| crystal | symmetry | system | functional | remark | result |
|---|---|---|---|---|---|
| Al2As7Ga6Sb | Pmm2 | neutral V_Ga defect (site 3 of 3), vs. pure elements, 32 atoms/cell | LDA | doubtful: it includes the strain energy of another functional's geometry | defect formation energy 3.1 eV |
| GaIn3S2Se2 | P3m1 | neutral Ga_Se defect (site 2 of 4), vs. pure elements, 48 atoms/cell | PET-OMat-S (machine-learned potential) | doubtful: it includes the strain energy of another functional's geometry | defect formation energy 2.1 eV |
| F3Li2MoNaO3 | R3 | - | vdW-DF3-opt1 | doubtful | mean electron mass 4.96 m_e |
| BeCdHgTe4Zn | I-4 | - | SevenNet-l3i5 (machine-learned potential) | - | volume 31 Å³/atom |